formula, space group, case, method, remark, result
GaAs, -, "nickel at an interstitial site (Niᵢ), charge q = 0, n_def = 1×10²⁰ cm⁻³", r2SCAN + T-matrix and Boltzmann transport, this method missed its lab check, decrease in the lattice contribution to the thermal conductivity at 300 K 42 %; excess thermal resistivity at 300 K 17 m K/kW
O vacancy with added NH near the interface of Si4O5N2 on Si(001), -, 0.3 angstroms inside the Si₄O₅N₂ (amorphous) from interface 1, HSE06, one site in one model; one charge is only metastable; the passivant doesn't stay bonded at the defect; its rebonding leaves an atom further out short of a bond; this method missed its lab check, "trap energy E_T − E_V for the 0/-2 transition, referenced to the Si valence band 2.44 eV"
amorphous oxide with a metal composition of In:Ga:Zn = 5:1:3, -, "In atom (bonded to 6 O at 2.12 to 2.38 Å), defect-free, melt-quenched sample 1", HSE06 on r2SCAN geometries, "such values missed their lab check, which had only other elements; a learned potential made the glass; the sign means little, as η is near 1", nuclear quadrupole interaction constant C_Q(¹¹⁵In) 155 MHz
reaction Mo(NH2)Cp2* → Mo(NH2)(Cp)* + (Cp)* on Mo/N-terminated β-Mo2N(001), -, -, optB88-vdW//rev-vdW-DF2, the same calculation in rev-vdW-DF2 missed its lab check, transition-state energy relative to the adsorbed reactant 0.70 eV
elementary step Al(CH₂CHCH₂)(C₂H₅)* → Al(C₂H₅)* + CH₂CHCH₂* on NiAl(110) with mixed Al/Ni termination, -, -, RPBE//rev-vdW-DF2, no saddle was found on the path, "maximum energy along the proposed reaction path, relative to the adsorbed reactant 0.45 eV"
hydrogen transfer to the surface (SiH₂I₂* → SiHI₂* + H*) on tetragonal MoSi₂(112) with Si termination and an initial Si adatom density of 16.9 nm⁻², -, supercell area of 1.24 nm², harmonic transition-state theory on optB88-vdW//rev-vdW-DF2, "the same calculation in rev-vdW-DF2 missed its lab check on clean surfaces' barriers; the layer has a lower arrangement that the search missed; the surface itself rearranges; counts from the reactant's rearranged layer; a lower path, on which other bonds change too, may exist", log10 of the reactive sticking probability at 300 °C -0.2
InGaZnO₄, P2/m, "chromium dopant on a gallium site (Cr_Ga), no cation disorder, net spin moment per supercell 2 μB in charge state +1 and 3 μB in charge state 0", HSE06, such values missed their lab check, "E_rel (q = +1, from the q = 0 geometry) 1.32 eV; Huang–Rhys factor on the q = +1 potential energy surface, starting from the q = 0 structure 34; effective mode energy in charge state +1, one-dimensional +1/0 configuration coordinate 34 meV; E_rel (q = 0, from the q = +1 geometry) 1.37 eV; Huang–Rhys factor on the q = 0 potential energy surface, starting from the q = +1 structure 38; effective mode energy in charge state 0, one-dimensional +1/0 configuration coordinate 33 meV"
amorphous HfO₂ with 6.7 OH/nm², -, "reaction RuCpEt(CO)2 → Ru(C5H5)(CO)2* + Et* (RuCpEt(CO)2 = dicarbonyl(cyclopentadienyl)(ethyl)ruthenium), 1.19 nm² periodic slab, gas held at 10 Pa", transition-state theory on r2SCAN+rVV10, "this method missed its lab check on sticking probabilities; a lower path may exist; a structure isn't fully relaxed; one patch of a glass that a learned potential made; the product can fall back, so it assumes a further step that takes 1 s; the saddle may be that of another motion; with estimated vibrations", "lg(r_net / s⁻¹) per site, competing pathways excluded, T = 150 °C -19.6; lg(r_net / s⁻¹) per site, competing pathways excluded, T = 250 °C -17.6; lg(r_net / s⁻¹) per site, competing pathways excluded, T = 350 °C -17.2; lg(r_net / s⁻¹) per site, competing pathways excluded, T = 450 °C -16.9"
gaseous GeH(NH2)2, -, name: diamidohydridogermanium, ωB97X-D3(BJ), -, energy of zero-point vibrations 1.595 eV; lowest normal-mode frequency (harmonic) 150 cm^-1; maximum harmonic vibrational wavenumber 3665 cm^-1
"hexagonal SiC (4H, P6₃mc) with 3.0×10²¹ Ge atoms/cm³ occupying 6.25% of the Si positions", -, "periodic array of neutral dopants, site beside 4 C (hexagonal), at the undoped r2SCAN lattice, site symmetry 3m", r²SCAN, "not checked against measurements; another form is close in energy, and other methods may prefer it", ⟨d_NN⟩ around Ge 1.949 Å; distance from Ge to its closest neighboring atom 1.944 Å; largest first-shell Ge–neighbor separation 1.965 Å; shift of Ge away from its nominal lattice site 0.00 Å; mean nearest-neighbour distance at the substitution site in the pristine host 1.888 Å; mean lattice strain Δa/a on cell relaxation 0.313 %
the gas-phase protolysis WCl6 + N2H4 → W(NH2NH)Cl5 + HCl, -, -, PW6B95-D3(BJ)//ωB97X-D3(BJ), the same calculation in ωB97M-V missed its lab check on transition metals' reaction enthalpies, enthalpy of reaction at 298 K -50.5 kJ/mol
Si-terminated CoSi₂(111) slab with Ni substituted at one Si site 4.5 Å below the surface, -, -, RPBE on rescaled rev-vdW-DF2 geometries, the same calculation in rev-vdW-DF2 missed its lab check on pure metals; the thin clean slab is slightly more stable with its upper planes slid, substitution energy relative to bulk Si and ferromagnetic bulk Ni 0.62 eV; energy change on moving the impurity to this site from an equivalent site 6.1 Å below the surface -0.01 eV